First-principles data

Within MACE-MPA-0 (machine-learned potential), Na4PtO4 [I4/m] is found to have a ΔH<sub>f</sub> of -1.30 eV/atom.